{"formula": "InGeS3", "sg": "P-31m", "xc": "r²SCAN+rVV10", "shear modulus [GPa]": 19, "Young's modulus [GPa]": 49}
{"formula": "LaY7Cr8Te8O48", "sg": "P-1, #2", "xc": "r²SCAN+U", "shear modulus [GPa]": 76, "Young's modulus [GPa]": 197}
{"formula": "Fe2Pt3Al", "sg": "Cmmm, #65", "xc": "r²SCAN", "shear modulus [GPa]": 88, "Young's modulus [GPa]": 231}
{"formula": "Cs12Pb11GaBr24Cl12", "sg": "P1", "xc": "r²SCAN", "shear modulus [GPa]": 7, "Young's modulus [GPa]": 19}
{"formula": "Cs3LaV2O8", "sg": "P-3m1, #164", "xc": "r²SCAN", "shear modulus [GPa]": 18, "Young's modulus [GPa]": 47}
{"formula": "HfTiC2", "sg": "R-3m, #166", "xc": "r²SCAN", "shear modulus [GPa]": 189, "Young's modulus [GPa]": 453}
{"formula": "Gd3AuO6", "sg": "P-1, #2", "xc": "r²SCAN", "shear modulus [GPa]": 62, "Young's modulus [GPa]": 162}
{"formula": "LaMnRuGe2", "sg": "I-4m2, #119", "xc": "r²SCAN", "shear modulus [GPa]": 64, "Young's modulus [GPa]": 161}